Simulation summary

Formula & Symmetry & System & Theory & Remark & Result \\
\hline
BaAl$_4$Se$_7$ & Pc, no. 7 & neutral aluminum vacancy (VAl) (site 1 of 4), 24-atom host supercell, chemical potentials taken from the elemental phases & MACE-MPA-0 (machine-learned potential) & - & ΔE$_f$ 3.30 eV \\
CrCo2 & P21/m & - & r2SCAN meta-GGA & doubtful: a missing or small moment may come from starting with too little spin, or none & density of states within about 0.4 eV of the Fermi energy 1.114 states/eV per atom \\
NaCl-type SnTe & - & substitutional platinum impurity at the tin site (PtSn), substituted fraction x = 1/16 & GGA-PBEsol & doubtful & substitution energy 1.28 eV \\
IrIn$_6$ & P4/mmm, no. 123 & substitutional nickel impurity at the iridium site (NiIr), substituted fraction x = 1/4 & GGA-PBEsol & - & density of states within about 0.4 eV of the Fermi energy 0.478 states/eV per atom \\
Ru$_3$PtCu$_2$Al$_2$ & Fmmm, no. 69 & - & BEEF-vdW & - & density of states within about 0.4 eV of the Fermi energy 0.913 states/eV per atom \\
CaPt$_4$Ge$_2$(001) surface & P4$_2$/mnm, no. 136 & d$_{slab}$ = 5.9 Å & HSE06 hybrid DFT & doubtful: it includes the strain energy of another functional's geometry & specific surface energy 1.43 J/m^2 \\
CaCuF5 & C2/c & - & HSE06 hybrid DFT & not the ground state & theoretical widest gap in the density of states around E$_F$ 4.689 eV; theoretical HOMO-LUMO gap 2.563 eV; highest spin magnetic moment among all atomic sites 1.344 μ_B \\
Cl4 Cs2 I2 Pd1 (100) & I4/mmm & film thickness 12.1 Å & HISS & - & electron affinity (EA) 5.20 eV \\
Ca$_2$MgRh$_3$(10$\bar{1}$0) surface & P6$_3$/mmc, no. 194 & d$_{slab}$ = 14.2 Å & r2SCAN+rVV10 & - & theoretical band-gap energy 0.00 eV \\
vysotskite (PdS) & P42/m & Br substituting for S, 1 in 16 & r2SCAN meta-GGA & - & theoretical HOMO-LUMO gap 0.000 eV \\
Sr$_3$AgIn(001) surface & Cmcm, no. 63 & d$_{slab}$ = 11.3 Å & GGA-PBEsol & - & theoretical band-gap energy 0.00 eV \\
FrLiPo & P4/nmm & (100) surface, 12.9 Å film & HSE06 hybrid DFT & - & specific surface energy 0.22 J/m^2 \\
quaternary Heusler TiFeCoSn(110) surface & - & d$_{slab}$ = 4.2 Å & r2SCAN meta-GGA & doubtful & specific surface energy 1.61 J/m^2 \\
YbHg(110) surface & Pm$\bar{3}$m, no. 221 & d$_{slab}$ = 10.4 Å & GGA-PBEsol & doubtful & density of states within about 0.2 eV of the Fermi energy 2.061 states/eV per atom \\
delta-Mn$_2$GeO$_4$(010) surface & - & d$_{slab}$ = 13.9 Å & r2SCAN+rVV10 & not the ground state & ionisation energy 4.29 eV \\
PtPdZn4 & - & (100) film, about 8 Å thick (on the ordered crystal's own axes), with Mg for the outermost Zn & HSE06 hybrid DFT & - & WF 3.08 eV \\
HfV2B6 & P6/mmm & (10-10) surface, 13.7 Å film & r2SCAN meta-GGA & - & density of states within about 0.2 eV of the Fermi energy 0.358 states/eV per atom \\
VO(100) surface & P4/nmm, no. 129 & d$_{slab}$ = 9.8 Å & r2SCAN+D3(BJ) & - & WF 3.15 eV \\
AgInGeSe$_4$ & I$\bar{4}$, no. 82 & neutral indium vacancy (VIn), 35-atom host supercell, chemical potentials taken from the elemental phases & GGA-PBEsol & doubtful: this method may have relaxed the cell to another structure than the given one & ΔE$_f$ 3.16 eV \\
Ta2Ni3Ge & P63/mmc & (10-10) surface, 4.2 Å film & GGA-PBEsol & - & density of states within about 0.2 eV of the Fermi energy 1.307 states/eV per atom \\
B1 CrN(001) surface & - & d$_{slab}$ = 6.1 Å & DFT-LDA & not the ground state & WF 4.42 eV \\
FeTaNbO$_6$ & Cm, no. 8 & - & GGA-PBEsol & - & atomic volume 12.1 Å^3/atom \\
Ba$_2$TiO$_4$ & P2$_1$/c, no. 14 & substitutional gallium impurity at the titanium site (GaTi), substituted fraction x = 1/4 & GGA-PBEsol & - & theoretical widest gap in the density of states around E$_F$ 3.747 eV; theoretical HOMO-LUMO gap 0.255 eV \\
RuPt8 & I4/mmm & Rh substituting for Pt (next to 10 Pt and 2 Ru), 1 in 24 & r2SCAN meta-GGA & - & density of states within about 0.4 eV of the Fermi energy 1.471 states/eV per atom \\